Calculated properties

LaY3N4 (Pm-3m) / MS-B86bl / formation energy referenced to the Fm-3m phases of LaN and YN: 68.22 meV per atom